Crystal; Space group; Case; Functional; Result
SnSiC2; P3m1; neutral Sn-on-Si antisite (site 1 of 2), 32-atom simulation cell; PBEsol; "average outward displacement of the defect's nearest neighbors 0.174 Å; largest displacement of a host atom 0.181 Å"
InGa2P3(010) slab; Imm2; 17.7 Å thick; r²SCAN; electron affinity (EA) 4.41 eV